{"compound": "YAlI", "space_group": "C2/m", "method": "rev-vdW-DF2", "density of states within about 0.4 eV of the Fermi level [states/eV per atom]": 0.351}
{"compound": "stannite Cu2HgGeS4", "system": "Se_Cu, 1/8 substitution", "method": "HSE06", "remark": "doubtful", "net spin moment of the cell [μB]": 0.000, "largest spin moment on one atom [μB]": 0.000}